First-principles data

compound; symmetry; functional; electron effective mass [m₀]
Cd2Zn2SSe3; P3m1; mTASK; 0.18
BrCaClI2Rb2; Immm, #71; mTASK; 0.95
Ag2HgGeTeSSe2; P1; r2SCAN meta-GGA; 0.09
GaInSTe; Pm, #6; DFT (PBEsol); 0.23